Simulation summary

r2SCAN+U run on VO(SeO3) [P21/c], at 600 K finished: percentage ratio of third-order to harmonic forces under classical thermal sampling = 21, percentage share of four-phonon interactions in the scattering of heat-conducting phonons = 23, coherence contribution to lattice thermal conductivity in percent = 28
r²SCAN run on orthorhombic molybdenum digermanide, at 300 K finished: percentage ratio of third-order to harmonic forces under classical thermal sampling = 12, percentage share of four-phonon interactions in the scattering of heat-conducting phonons = 4, coherence contribution to lattice thermal conductivity in percent = 1